formula & system & functional & remark & result \\
\hline
clean Si(001)-2×1, with its top layer of Ge & neutral Pb atom on Si's site, 2.36 nm² cell & RPBE//r2SCAN+rVV10 & r2SCAN+rVV10 missed its lab check & segregation energy from the ninth atomic layer to the second atomic layer (negative if favourable) -0.72 eV; segregation energy from the ninth atomic layer to the third atomic layer (between the dimer rows) (negative if favourable) -0.36 eV; segregation energy from the ninth atomic layer to the third atomic layer (under a dimer row) (negative if favourable) -0.32 eV; segregation energy from the ninth atomic layer to the fourth atomic layer (between the dimer rows) (negative if favourable) -0.26 eV; segregation energy from the ninth atomic layer to the fourth atomic layer (under a dimer row) (negative if favourable) -0.07 eV; segregation energy from the ninth atomic layer to the sixth atomic layer (negative if favourable) -0.04 eV \\
clean Ge(001)-(2×1) under −3.0% biaxial strain & neutral Sb atom on Ge's site, in-plane supercell area 1.20 nm² & HSE06-D3(BJ)//r2SCAN+rVV10 & r2SCAN+rVV10 missed its lab check; the reference has a trapped carrier, so it depends on that one's depth & segregation energy from the ninth atomic layer to the second atomic layer (negative if favourable) -0.67 eV; segregation energy from the ninth atomic layer to the third atomic layer (between the dimer rows) (negative if favourable) -0.50 eV; segregation energy from the ninth atomic layer to the third atomic layer (under a dimer row) (negative if favourable) -0.53 eV; segregation energy from the ninth atomic layer to the fourth atomic layer (between the dimer rows) (negative if favourable) -0.45 eV; segregation energy from the ninth atomic layer to the fourth atomic layer (under a dimer row) (negative if favourable) -0.36 eV; segregation energy from the ninth atomic layer to the sixth atomic layer (negative if favourable) -0.23 eV \\
clean Si(001)-2×1, with its top layer of Sb & neutral N atom on Si's site, 2.36 nm² cell & RPBE//r2SCAN+rVV10 & r2SCAN+rVV10 missed its lab check; includes a rearrangement of the surface & segregation energy from the ninth atomic layer to the second atomic layer (negative if favourable) -0.60 eV; segregation energy from the ninth atomic layer to the third atomic layer (between the dimer rows) (negative if favourable) 0.07 eV; segregation energy from the ninth atomic layer to the third atomic layer (under a dimer row) (negative if favourable) -0.43 eV; segregation energy from the ninth atomic layer to the fourth atomic layer (between the dimer rows) (negative if favourable) 0.01 eV; segregation energy from the ninth atomic layer to the fourth atomic layer (under a dimer row) (negative if favourable) -0.26 eV; segregation energy from the ninth atomic layer to the sixth atomic layer (negative if favourable) -0.01 eV \\
Ge(001) surface with a 2×1 surface unit cell and H termination & neutral S atom on Ge's site, in-plane supercell area 1.28 nm² & RPBE//r2SCAN+rVV10 & r2SCAN+rVV10 missed its lab check & segregation energy from the ninth atomic layer to the second atomic layer (negative if favourable) -0.38 eV; segregation energy from the ninth atomic layer to the fourth atomic layer (between the dimer rows) (negative if favourable) -0.18 eV; segregation energy from the ninth atomic layer to the fourth atomic layer (under a dimer row) (negative if favourable) 0.11 eV; segregation energy from the ninth atomic layer to the sixth atomic layer (negative if favourable) 0.02 eV; segregation energy from the ninth atomic layer to the top atomic layer, with that site's H gone to the gas as ½ H2 (negative if favourable) -1.28 eV \\